DFT results

| compound | space group | system | method | result |
|---|---|---|---|---|
| orthorhombic GeOSr3(001) | Pnma | 14.1-Å-thick slab | r²SCAN | ionization potential (IP) 1.8 eV |
| trigonal F6Li2Ti | P-31m | neutral F vacancy (V_F), relative to the pure elements, supercell of 27 atoms | SevenNet-l3i5 (machine-learned potential) | formation energy E_f 4.6 eV |
| Lu3TlC | Pm-3m | Sr substituting for Lu, 1 in 24 | PBEsol | density of electronic states g(E) within roughly 0.4 eV on either side of the Fermi level 0.461 states/eV per atom |
| Y2IrNi | P21/m | - | PET-OMat-S (machine-learned potential) | VRH shear modulus G 30.82 GPa; Young's modulus (Voigt–Reuss–Hill average) 83.00 GPa; Poisson's ratio (Hill) 0.346; polycrystalline longitudinal sound velocity 3.933 km s⁻¹; S-wave velocity of the polycrystalline material 1.907 km s⁻¹; Debye temperature (elastic) 231.3 K |
| Zr5Te4 | I4/m | Mg substituting for Zr (7-fold site), 1 in 15 | HSE06 | ΔE_sub 1.2 eV |
| tetragonal Fe4Hf5Zn | P4/mmm | - | PET-OMat-S (machine-learned potential) | min. optical phonon freq. at Γ (imag. as negative) 40.43 cm-1 |
| Mg2BrI3 | Pm | - | HSE06+D3 | calculated bandgap energy 4.5 eV |
| tetragonal BIn2P3 | I-4m2 | Zn-for-In substitution (Zn_In), site fraction 1/10 | WC | calculated widest band gap in the vicinity of the Fermi level 0.258 eV; calculated highest occupied to lowest unoccupied eigenvalue gap 0.000 eV |